Compound & Symmetry & Case & Method & Result \\
\hline
tetragonal scheelite BiVO$_4$ & I4$_1$/a, no. 88 & H$_{i}$ & r2SCAN with HSE06 band edges & emission FWHM at 300 K for hole capture in charge state 0 0.63 eV \\
cubic Ta$_3$Al$_2$C & P4$_1$32, no. 213 & Al–Ta exchange defect, charge: 0 & DFT-r2SCAN & swap energy ΔE$_{swap}$ for two nearby atoms 2.68 eV \\
(100)-oriented SnHgCu2Te2S2 surface & C2, no. 5 & terminated by a half-occupied layer of Cu, with Te beneath & r2SCAN+rVV10 & azimuthally averaged tensile surface stress 0.1 N/m \\
orthorhombic ordered In$_{0.5}$Ga$_{0.5}$N & Pmc2$_1$, no. 26 & H$_{i}$, in the growth that favours it most & r2SCAN with HSE06 band edges & formation energy with the Fermi level at midgap 0.69 eV \\